Simulation summary

At the GFN1-xTB (tight binding) level, NbWS4 (space group P2/m) shows a density of states within about 0.4 eV of the Fermi energy of 0.701 states/eV per atom.

At the LDA level, Hf3CuGa3 (space group C2/m) shows a density of states within about 0.4 eV of the Fermi energy of 0.577 states/eV per atom.

According to HSEsol, B_C in Si11C (space group P3m1) (sublattice concentration 1/4) has a density of states within about 0.4 eV of the Fermi energy of 0.067 states/eV per atom.

According to HSEsol, Pt_Co (site 5 of 8) in Co8NiAg (space group P3m1) (12.5% Pt substitution) (remark: doubtful: the cell isn't fully relaxed) has a density of states within about 0.4 eV of the Fermi energy of 0.311 states/eV per atom, a spin polarisation of the electronic states near the Fermi level of -25.09 %, a total spin magnetic moment of the cell of 15.25 μB and a maximum local spin moment of 2.219 μB.